DFT results

| Crystal | Space group | System | Theory | Remark | Result |
|---|---|---|---|---|---|
| In7 P5 Sb2 | R3m, no. 160 | - | LDA | - | calculated E$_{LUMO}$ − E$_{HOMO}$ 0.000 eV |
| In1 Rh5 Sc4 | P4/mmm, no. 123 | neutral antisite scandium on the rhodium sublattice (next to 8 Sc), calculated in a cell of 40 atoms | HSE06 | - | calculated E$_{LUMO}$ − E$_{HOMO}$ 0.000 eV |
| Al2 As6 In5 P1 | I$\bar{4}$m2, no. 119 | neutral indium interstitial, calculated in a cell of 28 atoms | HSE06 | - | calculated E$_{LUMO}$ − E$_{HOMO}$ 0.000 eV |
| B3 P2 Sb1 | P3m1, no. 156 | tellurium incorporated on the phosphorus sublattice (site 4 of 4), sublattice concentration 1/16 | WC | - | calculated E$_{LUMO}$ − E$_{HOMO}$ 0.000 eV |
| In6NPAs4 | Pm | neutral In vacancy (site 1 of 6), 24-atom cell | HSE06 | doubtful: the moment doesn't fit the electron count, so bands are partly filled on this k-mesh | calculated E$_{LUMO}$ − E$_{HOMO}$ 0.000 eV; total spin magnetic moment of the cell 0.752 Bohr magnetons; max. atomic spin moment m$_{s}$ 0.276 Bohr magnetons |
| As2 Ca1 | P2$_{1}$/m, no. 11 | sulfur incorporated on the arsenic sublattice (site 2 of 2), sublattice concentration 1/16 | HSE06 | - | calculated E$_{LUMO}$ − E$_{HOMO}$ 0.000 eV |
| SrCd2As2 | P-3m1 | - | PBEsol | - | calculated E$_{LUMO}$ − E$_{HOMO}$ 0.183 eV |
| double perovskite Ca$_{2}$OsInO$_{6}$ | - | neutral fluorine in an interstitial position, calculated in a cell of 40 atoms | AM05 | not the ground state | calculated E$_{LUMO}$ − E$_{HOMO}$ 0.000 eV |
| Br1 O1 Yb1 | P4/nmm, no. 129 | iodine incorporated on the bromine sublattice, sublattice concentration 1/8 | HSE06+D3(BJ) | 4f levels left out | calculated E$_{LUMO}$ − E$_{HOMO}$ 5.168 eV |
| Cd1 Hg5 Te6 | P1, no. 1 | gold incorporated on the mercury sublattice (site 3 of 5), sublattice concentration 1/10 | WC | - | calculated E$_{LUMO}$ − E$_{HOMO}$ 0.000 eV |
| O3 Sn1 Sr1 | Cmcm, no. 63 | bismuth incorporated on the tin sublattice, sublattice concentration 1/6 | DD-r²SCANH | - | calculated E$_{LUMO}$ − E$_{HOMO}$ 1.435 eV; total spin magnetic moment of the cell 1 Bohr magnetons; max. atomic spin moment m$_{s}$ 0.160 Bohr magnetons |
| As1 Ga2 In5 Sb6 | Cm, no. 8 | lead incorporated on the gallium sublattice (next to 1 As and 3 Sb), sublattice concentration 1/6 | HSE06 | - | calculated E$_{LUMO}$ − E$_{HOMO}$ 0.000 eV |
| Cu1 In1 Mg2 Se4 | Cm, no. 8 | neutral vacant indium site, calculated in a cell of 32 atoms | HSE06 | doubtful: the moment doesn't fit the electron count, so bands are partly filled on this k-mesh | calculated E$_{LUMO}$ − E$_{HOMO}$ 0.000 eV; total spin magnetic moment of the cell 2.25 Bohr magnetons; max. atomic spin moment m$_{s}$ 0.366 Bohr magnetons |
| ordered Cd$_{0.125}$Hg$_{0.875}$S$_{0.5}$Se$_{0.5}$ | Pm, no. 6 | - | optPBE-vdW | - | calculated E$_{LUMO}$ − E$_{HOMO}$ 0.000 eV |
| Fe1 O4 Se1 | Pmn2$_{1}$, no. 31 | nitrogen incorporated on the oxygen sublattice (site 1 of 3), N doping level: 12.5% | HSE06 | not the ground state | calculated E$_{LUMO}$ − E$_{HOMO}$ 1.689 eV; total spin magnetic moment of the cell 9 Bohr magnetons; max. atomic spin moment m$_{s}$ 4.119 Bohr magnetons |
| Ba4 Ni1 O8 Sb1 | P2/m, no. 10 | - | HSE06 | - | calculated E$_{LUMO}$ − E$_{HOMO}$ 1.594 eV; max. atomic spin moment m$_{s}$ 1.135 Bohr magnetons |
| Br1 Lu1 S1 | Pmmn, no. 59 | phosphorus incorporated on the sulfur sublattice, sublattice concentration 1/8 | DD-r²SCANH | - | calculated E$_{LUMO}$ − E$_{HOMO}$ 2.176 eV; total spin magnetic moment of the cell 1 Bohr magnetons; max. atomic spin moment m$_{s}$ 0.567 Bohr magnetons |
| Ca1 Mg1 P1 | I4/mmm, no. 139 | zinc incorporated on the magnesium sublattice, sublattice concentration 1/10 | HSE06 | - | calculated E$_{LUMO}$ − E$_{HOMO}$ 0.110 eV |
| Ca6 S5 | C2/m, no. 12 | antimony incorporated on the sulfur sublattice (site 3 of 3), sublattice concentration 1/15 | HSE06 | - | calculated E$_{LUMO}$ − E$_{HOMO}$ 0.558 eV; total spin magnetic moment of the cell 1 Bohr magnetons; max. atomic spin moment m$_{s}$ 0.020 Bohr magnetons |
| Ag1 F4 K1 | I4/mcm, no. 140 | neutral vacant potassium site, calculated in a cell of 24 atoms | DD-r²SCANH | - | calculated E$_{LUMO}$ − E$_{HOMO}$ 2.515 eV; total spin magnetic moment of the cell 1 Bohr magnetons; max. atomic spin moment m$_{s}$ 0.857 Bohr magnetons |
| ordered Cd$_{0.5}$Hg$_{0.5}$Se$_{0.5}$Te$_{0.5}$ | P1, no. 1 | phosphorus incorporated on the tellurium sublattice (site 2 of 3), sublattice concentration 1/9 | rev-vdW-DF2 | - | calculated E$_{LUMO}$ − E$_{HOMO}$ 0.000 eV |
| Ba1 Si2 | P4$_{3}$32, no. 212 | titanium incorporated on the barium sublattice, sublattice concentration 1/8 | r2SCAN | - | calculated E$_{LUMO}$ − E$_{HOMO}$ 0.044 eV |
| K1 S2 Tb1 | R$\bar{3}$m, no. 166 | - | HSE06 | - | calculated E$_{LUMO}$ − E$_{HOMO}$ 3.055 eV; max. atomic spin moment m$_{s}$ 5.900 Bohr magnetons |
| ordered MgSe$_{0.5}$Te$_{0.5}$ | Cm, no. 8 | antimony incorporated on the selenium sublattice (site 2 of 2), sublattice concentration 1/12 | DD-r²SCANH | - | calculated E$_{LUMO}$ − E$_{HOMO}$ 1.844 eV; total spin magnetic moment of the cell 1 Bohr magnetons; max. atomic spin moment m$_{s}$ 0.380 Bohr magnetons |